First-principles data

Within transition-state theory on r2SCAN+rVV10, SiH4 adsorbed on Ge(100)-(2×1), with one H on each dimer atom (1.28 nm² cell) (remark: not checked against measurements) is found to have an Arrhenius activation energy of molecular desorption at 250 °C of 0.10 eV, a log10(ν<sub>des</sub> / s⁻¹) for desorption of the intact molecule at 250 °C of 13.8, a decadic logarithm of the molecular desorption rate constant in s⁻¹ at 150 °C of 12.6, a decadic logarithm of the molecular desorption rate constant in s⁻¹ at 250 °C of 12.9, a decadic logarithm of the molecular desorption rate constant in s⁻¹ at 350 °C of 13.0 and a decadic logarithm of the molecular desorption rate constant in s⁻¹ at 450 °C of 13.1. Within r2SCAN on r2SCAN+rVV10 geometries, a surface O atom (bonded to Ir, and to C of the adsorbate; 0.8 Å above the adsorbate-free surface's top heavy atom) beside reacted pyridine (split into C5H4N (on Ir and O) and H (on Ir)) on (2×2) phase of fcc-site O on Ir(111) at 1/4 ML coverage (at a coverage of 0.98/nm²) (remark: other products may be lower) is found to have a Bader effective charge of oxygen in the ground state of -1.10 e and a final-state partial charge on O from Bader analysis, including the charge of the core hole of -0.71 e. a slab model of the orthorhombic Pca21 HfO<sub>2</sub> (101) surface (free-standing, 8 cation layers) (polar along c, 1×2 lateral cell, O²⁻ excess on the positive face and equal deficit on the negative face, each 1 per 73 Å²) was studied in r2SCAN+rVV10 (remark: not checked against measurements), where its mean cation–O bond length for 2-coordinate O on the negatively polarized surface equals 2.02 Å, its mean Bader charge q<sub>B</sub> of oxygen with 2 cation neighbours at the negatively polarised face equals -1.28 e, its mean cation–O bond length for 3-coordinate O on the negatively polarized surface equals 2.12 Å and its mean Bader charge q<sub>B</sub> of oxygen with 3 cation neighbours at the negatively polarised face equals -1.31 e. The reaction H2(g) + Cl* → H* + HCl(g) (exchange with a surface group; the two bonds swap partners) at a surface Si atom on chlorine-terminated Si(001)-2×1 surface with one germanium atom just beneath the reaction site (2.36 nm² slab cell) was studied in RPBE//r2SCAN+rVV10 (remark: not checked against measurements), where its energy of adsorption before reaction, with negative values for bound states equals 0.01 eV, its reaction energy after desorption of the gaseous product, relative to the separated reactants equals 0.51 eV, its E<sub>rxn</sub> with the gaseous product still adsorbed, relative to the separated reactants equals 0.55 eV and its energy needed to release the adsorbed product into the gas phase equals -0.04 eV. The reaction Hf(NEtMe)4 → C12H31HfN4* + H* (by C-H scission; Hf(NEtMe)4 = tetrakis(ethylmethylamido)hafnium) at a full inhibitor layer of 3-hexyne (bound by hexyne → C6H9* + ½ H2; 3.2 per nm²) on clean (0001) facet of Ru (A = 1.57 nm², P = 10 Pa) was studied in transition-state theory on rev-vdW-DF2//r2SCAN+rVV10 (remark: not checked against measurements; with estimated vibrations), where its Arrhenius parameter E<sub>a</sub> for the rate constant from the adsorbed state at 250 °C equals 1.94 eV, its log10(k/s⁻¹) from the adsorbed state at 250 °C equals -9.0, its log10 of the rate constant of the reverse reaction in s⁻¹ at 250 °C equals 7.0 and its lg of the reactive collision probability at the surface at 250 °C equals -23.8. Within ωB97X-D3(BJ), gaseous Ir(SiH3)(CO) (name: carbonyl(silyl)iridium) is found to have a r(Ir-Si) of 2.262 Å, a r(Ir-C) of 1.764 Å and a ∠C–Ir–Si of 88 °. Within r2SCAN meta-GGA, a Zn atom (bonded to 4 O; 3.50 Å from the defect) at an O vacancy holding two H (charge +2; as one H on metal and a hydroxyl; the missing O was bonded to 1 In and 3 Zn; nearest metals Zn at 1.9 Å, Zn at 2.0 Å, Zn at 2.4 Å, In at 2.6 Å and Ga at 3.1 Å) in amorphous phase of In-Ga-Zn-O with 1:1:4 cation stoichiometry (remark: such values missed their lab check; a learned potential made the glass) is found to have a ⁶⁷Zn NMR quadrupolar coupling parameter C_Q of 19.2 MHz and an asymmetry parameter of the nuclear quadrupole interaction of 0.81. Within r2SCAN+rVV10, Hf(OEt)4 adsorbed on amorphous SiO2 with 4.1 OH per nm² (adsorbed as the whole molecule, 0.34 per square nanometre) (remark: this method missed its lab check; one small patch, and a learned potential made the glass; counts from the monomer, though the vapour can be largely dimers; the surface is metastable, as it has a lower form; at best metastable, as a reacted form is lower in r2SCAN+rVV10) is found to have an E<sub>ad</sub> (negative values indicate attraction to the surface) of -1.52 eV. Within r2SCAN+rVV10, ZrO<sub>2</sub>:Yb (Pca2₁, 6.25% cation-site substitution, 1.56% of O sites vacant for charge balance) (zero stress, one Zr<sub>30</sub>Yb<sub>2</sub>O<sub>63</sub> SQS supercell, best unconstrained minimum-energy path found for switching 32 f.u.) (remark: 4f levels left out) is found to have a transition-state cell volume normalised by the number of cation sites of 34.12 Å³ and a calculated bandgap energy (at the transition state) of 4.20 eV. Within PBE0-D3(BJ)//ωB97X-D3(BJ), the gas-phase addition WO2Cl2 + BH3 → WH(O)(BH2O)Cl2 (remark: not checked against measurements) is found to have a TS enthalpy at 298 K relative to separated reactants (singlet pathway, step 2 of 2) of -81.2 kJ/mol. Within HSE06 ΔSCF on r2SCAN geometries, an In atom (neighbours O at 2.07, 2.09, 2.09, 2.11 and 2.26 Å; nearest metal Ga at 3.34 Å; 2.65 Å from the defect) at interstitial H (charge +1; as a hydroxyl; nearest metals In at 2.5 Å, In at 2.5 Å, Zn at 2.6 Å, In at 2.7 Å and In at 2.7 Å) in low-density non-crystalline InGaZnO<sub>4</sub> (mass density 4.75 g/cm³) (remark: not checked against measurements; a learned potential made the glass; without the cell's charged background, about 0.2 eV higher per unit of positive charge) is found to have an In 3d core-level binding energy shift relative to the In average in the defect-free film of 0.21 eV. Within HISS, Ti on Zn's site with added H near the interface of amorphous Al2O3 on amorphous InGaZn4O7 (2.3 Å into the amorphous InGaZn4O7 from interface 1) (remark: one site in one model; includes a wider rearrangement of the stack; not checked against measurements) is found to have a defect passivation energy, H<sub>2</sub> molecule reference, mid-gap Fermi level of amorphous InGaZn<sub>4</sub>O<sub>7</sub> (negative = energy released) of -1.18 eV. Within HSE06-D3(BJ)//r2SCAN+rVV10, the reaction Al(acac)* + 2 F* → Al vacancy + AlF2(acac)(g) at a top Al atom (originally bonded to 5 F) on AlF<sub>3</sub> in the amorphous phase (lateral cell area of 1.39 nm²) (remark: not checked against measurements; one site of one small amorphous model) is found to have an E<sub>des</sub> of the etch product of 3.19 eV. Within r2SCAN meta-GGA, the γ-line for a rigid shift of 1/6[11-2] on the (111) plane of Al (aluminium) (space group Fm-3m) (2% biaxial tensile strain in the plane) is found to have a modulus of the Burgers vector for this slip of 1.664 Å. the unimolecular gas-phase decomposition of ZrCl<sub>3</sub>(NSi<sub>2</sub>H<sub>6</sub>) to ZrCl<sub>3</sub> + NSi<sub>2</sub>H<sub>6</sub> was studied in ωB97M-V//ωB97X-D3(BJ) (remark: not checked against measurements), where its bond cleavage energy at 0 K equals 4.59 eV. The reaction Ta-O + NH3 → Ta-NH2 + H-O of one molecule with one Ta-O bond in glassy Ta<sub>2</sub>O<sub>5</sub> (at a typical Ta–O–Ta linkage of 167°, breaking bond 2.02 Å, target Ta bonded to 6 O, leaving O to 2 Ta) was studied in r2SCAN+rVV10 (remark: this method missed its lab check on reaction energies; a learned potential made the glass; other bonds change too; the search is unsure in glasses with a metal; the attacked bond doesn't fully break), where its overall reaction energy from the free gas molecule and guest-free glass to the product (negative if downhill) equals 0.75 eV. substitutional N on one Si site 3.0 Å below the Si-terminated NiSi<sub>2</sub>(111) surface (nitrogen relaxes away from the ideal site) was studied in r2SCAN+rVV10 on rescaled rev-vdW-DF2 geometries (remark: the same calculation in rev-vdW-DF2 missed its lab check on pure metals), where its formation energy of substitutional N at the Si site relative to NH<sub>3</sub>(g) − 3/2 H<sub>2</sub>(g) and Si(s) equals 3.33 eV and its E<sub>segr</sub> from a like site at 4.6 Å depth to this site (negative if exothermic) equals 0.00 eV. Within r2SCAN+rVV10, Ca/Ti co-substituted wurtzite AlN with cation-site fractions of 16.7% Ca and 16.7% Ti ((0001) film, +3% biaxial strain, one Al<sub>32</sub>Ca<sub>8</sub>Ti<sub>8</sub>N<sub>48</sub> SQS, single-domain) (remark: this method missed its lab check) is found to have a d<sub>33</sub>,f along the film normal of 11.88 pm/V. AbbA-BccB-CaaC-stacked 3-layer InSe (stacking listed bottom to top, anions in uppercase) was studied in r2SCAN+rVV10, where its van der Waals gap between the facing atomic planes of layers 1 and 2 from the bottom equals 3.125 Å and its van der Waals gap between the facing atomic planes of layers 2 and 3 from the bottom equals 3.125 Å. the gas-phase dissociation TiCpH⁺ → TiH + Cp⁺ was studied in ωB97M-V//ωB97X-D3(BJ) (remark: not checked against measurements; unsure, as CCSD(T) disagrees), where its ΔE of dissociation at 0 K equals 6.07 eV. the bond-breaking step that turns adsorbed CH<sub>3</sub>CNCH<sub>3</sub> into adsorbed CH<sub>3</sub>NCCH<sub>2</sub> plus hydrogen adatom on Al/Ni-terminated NiAl(110) was studied in harmonic transition-state theory on r2SCAN+rVV10//rev-vdW-DF2 (remark: the same calculation in rev-vdW-DF2 missed its lab check on barriers), where its log₁₀ of the forward rate constant k<sub>f</sub> (s⁻¹) at 200 °C equals 2.6, its log₁₀ of the forward rate constant k<sub>f</sub> (s⁻¹) at 300 °C equals 4.3, its log₁₀ of the forward rate constant k<sub>f</sub> (s⁻¹) at 400 °C equals 5.5 and its log₁₀(k_−1/s⁻¹), reverse step, per site with θ = 1 for each reacting adsorbate, T = 300 °C equals 5.0. the loss of one F atom from adsorbed BHF to the Rh(211) surface, leaving BH* and F* was studied in rev-vdW-DF2 (remark: not checked against measurements), where its reaction energy at infinite separation of the adsorbed species equals -0.38 eV. Within HSE06//r2SCAN+rVV10, HCl-modified α-Al<sub>2</sub>O<sub>3</sub>(0001) (5.1 molecules/nm² adsorbed on the bare surface) (lateral cell area of 1.37 nm²) is found to have a surface-modification-induced change in vacuum level relative to the electrostatic potential at the slab center of 2.62 eV. atomic Cu adsorbed on Al-terminated θ-CuAl2(001) precovered with 3.4 CH3CH(CH2)CH3 per nm² (1.46 nm² cell) was studied in rev-vdW-DF2 (remark: the surface itself rearranges), where its shortest interfacial Cu–Al bond, adsorbate Cu to surface Al equals 2.43 Å. Within rev-vdW-DF2, CH<sub>3</sub>C on tetragonal MoSi<sub>2</sub>(112) with Si termination is found to have a net QTAIM charge on the adsorbate of -1.59 e, a change in work function due to adsorption of one adsorbate per 1.24 nm² of -0.19 eV and a maximum harmonic vibrational wavenumber of the adsorbate of 2977 cm^-1. Within LAK on r2SCAN geometries, an O atom (bonded to 4 In; 3.62 Å from the defect) at an O vacancy (charge +2; the missing O was bonded to 3 In and 1 Ga; nearest metals In at 2.2 Å, Ga at 2.3 Å, In at 2.3 Å, In at 2.8 Å and Ga at 3.1 Å) in amorphous indium gallium oxide with an atomic In:Ga ratio of 3:1 (remark: such values missed their lab check; a learned potential made the glass; the sign means little, as η is near 1) is found to have a ¹⁷O quadrupolar coupling constant C_Q of -2.25 MHz. Within r2SCAN+rVV10, the reaction MoOF4 → MoOF3* + F* at a full inhibitor layer of aniline (bound by aniline → C6H6N* + ½ H2; 2.6 per nm²) on clean (110) facet of Mo (lateral cell area: 1.54 nm²) (remark: not checked against measurements; the inhibitors move aside, over an unknown barrier) is found to have a ΔE, separated reactants → adsorbed products of -1.64 eV. Mn<sub>Ta</sub> in TaC (tantalum(IV) carbide) (space group Fm-3m) (rich conditions defined by equilibrium with the elemental solids or by vacancy formation energies falling to zero, other intermetallic or compound phases disregarded) was studied in optB86b-vdW on r2SCAN geometries (remark: not checked against measurements), where its defect formation energy of dissolved Mn, Ta-rich chemical potentials, bulk Mn reference equals 1.55 eV and its defect formation energy of dissolved Mn, C-rich chemical potentials, bulk Mn reference equals 0.95 eV. anatase TiO<sub>2</sub>:Ga,Ta (1 Ga and 1 Ta at Ti sites, 16-formula-unit cell) (lowest arrangement found, stress-free, space group Pmm2, the ideal anatase cell's axes a ≤ b, single domain at 0 K and fixed strain) was studied in r2SCAN+rVV10 with PBEsol's Born charges and ε∞ (remark: this method missed its lab check), where its average static permittivity ⟨ε<sub>s</sub>⟩ equals 42.9, its a-axis static dielectric constant equals 53.1, its static permittivity ε<sub>b</sub> equals 50.4 and its static permittivity ε<sub>c</sub> equals 25.1. A C atom (bonded to 3 H and C; one of 2 alike) of intact adsorbed AlMe2(OiPr) on β-Si<sub>3</sub>N<sub>4</sub> (0001) with surface densities of 6.0 nm⁻² for NH<sub>2</sub> and 6.0 nm⁻² for NH (at a coverage of 0.67/nm²) was studied in r2SCAN ΔSCF on r2SCAN+rVV10 geometries (remark: not checked against measurements), where its carbon 1s core-electron binding energy shift (ΔCEBE) relative to C bonded to 3 H and one C in gaseous (CH3)2AlOCH(CH3)2 equals -1.83 eV, its initial-state part of the C 1s shift (relative to C bonded to 3 H and C in gaseous AlMe2(OiPr)) equals -0.78 eV and its final-state (screening) part of the C 1s shift (relative to C bonded to 3 H and C in gaseous AlMe2(OiPr)) equals -1.05 eV. Within r2SCAN-D4//ωB97X-D3(BJ), the electron-induced dipolar dissociation of gaseous YH<sub>3</sub> into H⁻ and YH<sub>2</sub>⁺ (remark: not checked against measurements) is found to have a thermochemical threshold at 0 K of 8.48 eV. the aluminum–germanium neutral-atom pair in isolation (lowest-energy state found, μ > 0 for Ge(δ+) polarity) was studied in scalar-relativistic r2SCAN, where its dipole moment at a separation of 1.8 Å equals -1.46 D, its dipole moment at a separation of 2 Å equals -0.68 D and its dipole moment at a separation of 2.2 Å equals -0.86 D.